Calculated properties

ordered In0.6Al0.4P (space group R3m) was studied in DFT-PBEsol, where its lowest optical phonon at the zone centre (negative if imaginary) equals 41.27 cm⁻¹.
ScAgS2 (space group P-421m) was studied in DFT-PBEsol, where its elastic constant C33 equals 109.2 GPa, its elastic constant C44 equals 43.43 GPa, its highest zone-centre vibration of the computed cell equals 310.8 cm⁻¹, its Poisson's ratio (Hill average) equals 0.298, its longitudinal speed of sound in a polycrystal equals 5.173 km/s and its transverse speed of sound in a polycrystal equals 2.774 km/s.
Within PET-OMAD-S (machine-learned potential), ordered Ga0.75Al1.25AsBi (space group R3m) is found to have an elastic constant C44 of 22.73 GPa, a Poisson's ratio (Hill average) of 0.293, a longitudinal speed of sound in a polycrystal of 3.807 km/s, a transverse speed of sound in a polycrystal of 2.059 km/s and an elastic Debye temperature of 227.7 K.
Within vdW-DF-C09, Au2CdSiTe4 (space group I-42m) (remark: without LO-TO splitting) is found to have a top optical phonon of 332 cm-1.